First-principles data

amorphous indium gallium oxide with an atomic In:Ga ratio of 2:1, O atom (bonded to 3 In and 1 Ga; 3.77 Å from the defect) at an O vacancy with one H 4.1 Å away (charge -1; as H on metal; the missing O was bonded to 1 In and 2 Ga; the metals nearest to the vacant site are In at 1.6 Å, In at 1.6 Å, In at 2.9 Å, In at 3.2 Å and Ga at 3.5 Å) by r2SCAN meta-GGA (remark: not checked against measurements; a learned potential made the glass; metals trap two of the electrons, and in HSE06 such forms are almost never as stable as charge +1; without the cell's charged background, about 0.2 eV higher per unit of positive charge; with the core hole its sign may differ) → initial-state O 1s binding-energy shift (relative to its element's mean in the defect-free film) 0.24 eV, initial-state O 1s binding-energy shift (relative to the same atom without the defect) -0.36 eV
amorphous gallium zinc oxide with an atomic Ga:Zn ratio of 2:1, O atom (bonded to 2 Ga and 1 Zn; 3.24 Å from the defect) at an O vacancy with one H 3.6 Å away (charge -1; as H on metal; the missing O was bonded to 2 Ga and 1 Zn; the metals nearest to the vacant site are Ga at 1.5 Å, Ga at 1.6 Å, Zn at 2.1 Å, Ga at 3.2 Å and Ga at 3.2 Å) by r2SCAN meta-GGA (remark: not checked against measurements; a learned potential made the glass; metals trap two of the electrons; includes a lasting rearrangement of the glass; without the cell's charged background, about 0.2 eV higher per unit of positive charge; with the core hole its sign may differ) → initial-state O 1s binding-energy shift (relative to its element's mean in the defect-free film) -0.23 eV, initial-state O 1s binding-energy shift (relative to the same atom without the defect) -0.29 eV
amorphous gallium zinc oxide with an atomic Ga:Zn ratio of 1:1, O atom (bonded to 2 Ga and 1 Zn; 2.75 Å from the defect) at interstitial H (charge -1; as H on metal; nearest metals Zn at 1.6 Å, Zn at 1.8 Å, Ga at 3.1 Å, Ga at 3.1 Å and Zn at 3.3 Å) by r2SCAN meta-GGA (remark: not checked against measurements; a learned potential made the glass; usually not the lowest form at this charge; without the cell's charged background, about 0.2 eV higher per unit of positive charge; with the core hole its sign may differ) → initial-state O 1s binding-energy shift (relative to its element's mean in the defect-free film) -0.14 eV, initial-state O 1s binding-energy shift (relative to the same atom without the defect) -0.07 eV
amorphous In-Ga-Zn oxide (In:Ga:Zn = 5:1:6), O atom (bonded to 1 In and 3 Zn; 2.85 Å from the defect) at interstitial H (charge -1; as a hydroxyl; nearest metals Zn at 2.3 Å, Zn at 2.4 Å, Zn at 2.5 Å, In at 2.5 Å and Zn at 2.8 Å) by r2SCAN meta-GGA (remark: not checked against measurements; a learned potential made the glass; it may ionize in a larger cell; metals trap two of the electrons, and in HSE06 such forms are almost never as stable as charge +1; without the cell's charged background, about 0.2 eV higher per unit of positive charge; with the core hole its sign may differ) → initial-state O 1s binding-energy shift (relative to its element's mean in the defect-free film) -0.27 eV, initial-state O 1s binding-energy shift (relative to the same atom without the defect) -0.20 eV